Crystal & System & Theory & Remark & O 1s XPS binding energy shift (initial-state approximation) referenced to the mean of all O sites in the defect-free film [eV] & Defect-induced initial-state shift in the O 1s binding energy of the same atom [eV] \\
\hline
amorphous InGaZnO4 (cooled at 270 K/ps) & O atom (bonded to 1 In, 2 Ga and 1 Zn; 3.86 Å from the defect) at interstitial H (charge -1; as H on metal; nearest metals Zn at 1.7 Å, In at 1.9 Å, Ga at 2.9 Å, In at 3.1 Å and Ga at 3.5 Å) & r²SCAN & not checked against measurements; a learned potential made the glass; usually not the lowest form at this charge; includes a lasting rearrangement of the glass; without the cell's charged background, about 0.2 eV higher per unit of positive charge; with the core hole its sign may differ & 0.67 & 0.00 \\